Calculated properties

rev-vdW-DF2 run on clean Si(001)-2×1, band of the Si-H stretch of SiH3 bonded to Si (the higher in wavenumber of 2 such; one mode per cell) at the reacting site after the step Si2H6(g) → Si2H5* + H* (at the two atoms of one dimer (bare Si and bare C)), 2.4 nm² cell (remark: not checked against measurements; the product may have lower forms) finished: infrared intensity (per cell, field normal to the surface) = 0.8 km/mol